crystal	space group	case	method	remark	result
Ga$_3$Al$_5$P$_4$As$_4$	R3m	neutral missing aluminum atom (site 3 of 5), 48-atom cell	DFT-LDA	doubtful: the moment doesn't fit the electron count, so bands are partly filled on this k-mesh	net spin magnetization integrated over the cell 1.279 Bohr magnetons; maximum local spin moment 0.129 Bohr magnetons
indium monophosphide	-	ruthenium dopant on an indium site, 1 in 16	r²SCAN+rVV10	-	ΔE$_{sub}$ 1.88 eV
TaIrAl	P$\bar{6}$2m	-	DFT (PBEsol)	-	softest optical mode frequency at q = 0 (negative if unstable) 98.62 cm-1
ScInS$_3$	Cc	phosphorus dopant on a sulfur site (next to 2 In and 1 Sc), 1 in 18	HSE06+D3(BJ)	-	ΔE$_{sub}$ 2.82 eV
VPtGa	I4mm	(110) slab, 3.9 Å film	hybrid DFT (HSE06)	doubtful: it includes the strain energy of another functional's geometry	surface energy γ 1.81 J/m²
Sc$_2$Ge$_3$Te$_6$	Cm	selenium dopant on a tellurium site (site 3 of 6), 1 in 18	r²SCAN+rVV10	-	near-Fermi-level density of states (DOS, window half-width ≈ 0.4 eV) 0.200 states/eV per atom
MgIr$_2$In	Fm$\bar{3}$m	(110) slab, 8.9 Å film	optB88-vdW	doubtful	near-Fermi-level density of states (DOS, window half-width ≈ 0.2 eV) 0.692 states/eV per atom
Nb$_8$Mn	I4/mmm	(100) slab, 9.7 Å film	DFT (PBEsol)	-	work function Φ 3.79 eV
SrCuNiF$_6$	C2	-	DFT (PBEsol)	-	magnetic moment 0.33 μB/atom
Mg$_6$AuGa	I4/mmm	(100) slab, 9.8 Å film	hybrid DFT (HSE06)	-	work function Φ 3.79 eV
SrIrGe$_3$	I4mm	(100) slab, 11.1 Å film	r²SCAN+SOC	doubtful: it includes the strain energy of another functional's geometry	surface energy γ 0.93 J/m²
VRu$_3$	-	(111) surface slab, about 9 Å thick	hybrid DFT (HSE06)	-	near-Fermi-level density of states (DOS, window half-width ≈ 0.2 eV) 0.706 states/eV per atom
Hf$_2$IrRhCo$_2$Ga$_2$	P$\bar{4}$m2	-	DFT (r2SCAN)	-	near-Fermi-level density of states (DOS, window half-width ≈ 0.4 eV) 0.271 states/eV per atom; spin polarization near the Fermi level 84.45 %; maximum local spin moment 1.232 Bohr magnetons
ScHf$_5$C$_6$	C2/m	(010) slab, 14.7 Å film	r²SCAN+SOC	-	near-Fermi-level density of states (DOS, window half-width ≈ 0.2 eV) 0.291 states/eV per atom
MgZn$_7$S$_5$Se$_3$	P3m1	neutral missing selenium atom (site 2 of 3), 48-atom cell, from the pure elements	DFT (r2SCAN)	-	formation energy 3.65 eV
Ta$_4$W$_3$	Cm	(010) slab, 8.0 Å film	r²SCAN+SOC	doubtful: it includes the strain energy of another functional's geometry	surface energy γ 3.50 J/m²
M'-yttrium orthotantalate	-	lead dopant on a tantalum site, 1 in 4	N12	-	net spin magnetization integrated over the cell 1 Bohr magnetons; maximum local spin moment 0.204 Bohr magnetons
MgHfRh4Zn2	#123	neutral V_Hf, cell size N_atoms = 32	DFT-LDA	-	near-Fermi-level density of states (DOS, window half-width ≈ 0.4 eV) 0.592 states/eV per atom
anti-CdI2-type dititanium monoxide	-	tungsten dopant on a titanium site, 1 in 18	DFT (r2SCAN)	-	length of lattice vector a 2.951 Å; c-axis lattice parameter 4.840 Å; ⟨d$_{NN}$⟩ (dopant site, 3-fold coordination) 2.221 Å; per-atom volume change ΔV/V$_0$ -0.015 %
ZnIn$_4$P$_4$S	R3m	(11$\bar{2}$0) slab, 8.2 Å film	HSE12s	-	calculated minimum direct band gap 1.991 eV
BaPdO$_3$	P6$_3$mc	(11$\bar{2}$0) slab, 8.5 Å film	HISS	-	calculated minimum direct band gap 3.695 eV
BaSrZnSeO$_6$	F$\bar{4}$3m	-	DFT (r2SCAN)	-	crystallographic density D$_x$ 6.341 g/cm^3; average nearest-neighbor distance ⟨d$_{NN}$⟩ 2.046 Å; length of lattice vector a 7.870 Å; average distance from Ba to its 12 nearest neighbors 2.786 Å; average distance from Sr to its 12 nearest neighbors 2.786 Å
Y$_2$SiSe	P4/mmm	neutral missing silicon atom, 32-atom cell, from the pure elements	MS-B86bl	doubtful: it includes the strain energy of another functional's geometry	formation energy 1.45 eV
PtSe	P42/m	neutral Pt interstitial, 32-atom cell	DFT (r2SCAN)	-	calculated energy gap between occupied and unoccupied states 0.000 eV